Calculated properties

With B3LYP-D4/C-PCM with 12 explicit outer waters, we obtain for [MoO<sub>3</sub>(H<sub>2</sub>SiO<sub>4</sub>)]²⁻ in aqueous solution (tetrahedral, singlet, ligand bound by 1 O, protonated at O ×2; ligand, in any protonation state: silicate) a mean coordination bond length ⟨Mo–O_lig⟩ of 1.877 angstrom, a mean Mo=O distance of 1.741 angstrom, a number of solute–H···OH₂ hydrogen bonds to the outer waters of 2 and a hydrogen-bond number N<sub>HB</sub> (donor: outer waters, acceptor: solute) of 7.